Computed values

1. ZrO₂(1̄11) (monoclinic, fluorinated surface, 18.0 F/nm²), reaction Zr(acac)3* + F* → Zr vacancy + ZrF(acac)3(g) at a top Zr atom (originally bonded to 6 F; already out on the surface, 6.4 Å from its lattice site), in a rebuilt form of the surface, 1.33 nm² cell: ωB97M-V//r2SCAN+rVV10 (remark: not checked against measurements; crowded by its periodic images; the surface has many rebuilt forms, and lower ones may exist; the surface is metastable, as it has a lower form) desorption energy of the volatile etch product 4.17 eV
2. sixfold-coordinated site on the α-AlF₃ (011̄2) surface, reaction Al(CO)2* + 3 F* → Al vacancy + AlF3(CO)2(g) at a top Al atom (originally bonded to 6 F), 1.92 nm² cell: ωB97M-V//r2SCAN+rVV10 (remark: not checked against measurements; a state may be metastable) desorption energy of the volatile etch product 2.83 eV